DFT results

When the gas-phase conversion of ZrF₄ to Zr(SiCl₃)F₃ via silylation by SiHCl₃ with release of HF is calculated with PBE0-D3(BJ)//ωB97X-D3(BJ) (remark: not checked against measurements; an atom bridges the metal and another atom in the product), the reaction enthalpy at 298 K is 204.5 kJ/mol.

We ran RPBE ΔSCF on r²SCAN+rVV10 geometries on a C atom (in C3H9Si; bonded to 3 H and Si, and to Ta of the surface; one of 2 alike) of the adsorbed product of the step SiHMe3 → SiMe3* + H* on clean Ta(110) (areal coverage of 0.81 per square nanometer) (remark: its lab check passed, but had no case like this; the product may have lower forms) and found that its core-level C 1s binding energy (from the Fermi level, calibrated to one measured line) is 283.94 eV.